crystal & system & method & cell volume per atom [Å^3/atom] \\
\hline
spinel MnIn2O4 & ε_biax = +1.5% in the (001) plane & DFT-r2SCAN & 13.3 \\